Computed values

Ba$_{2}$Ag$_{3}$In$_{6}$ [P$\bar{6}$2m, No. 189] was studied in HISS, where its calculated VBM–CBM gap equals 0.00 eV.
Within TASK, CdHg$_{2}$STe$_{2}$ [Cmc2$_{1}$, No. 36] is found to have a calculated VBM–CBM gap of 0.64 eV.
LaSc$_{2}$Ga$_{4}$(100) surface [Immm, No. 71] (film thickness 10.2 Å) was studied in DFT-HSE06, where its calculated VBM–CBM gap equals 0.00 eV.
Zr$_{4}$NiBi$_{2}$(101) surface [I4/mcm, No. 140] (film thickness 6.9 Å) was studied in DFT-HSE06, where its calculated VBM–CBM gap equals 0.00 eV.
Hf$_{3}$Ti$_{3}$GeSi$_{2}$(10$\bar{1}$0) surface [P$\bar{6}$2m, No. 189] (film thickness 18.1 Å) was studied in vdW-DF2, where its calculated VBM–CBM gap equals 0.00 eV.
Within DFT-HSE06, BaPt$_{3}$(10$\bar{1}$0) surface [R$\bar{3}$m, No. 166] (film thickness 7.9 Å) is found to have a calculated VBM–CBM gap of 0.00 eV.
Within r2SCAN+SOC, VWMoRu [F$\bar{4}$3m, No. 216] is found to have a calculated VBM–CBM gap of 0.00 eV.
Within DFT-HSE06, Hf6Fe5Ni [Immm] is found to have a calculated VBM–CBM gap of 0.00 eV.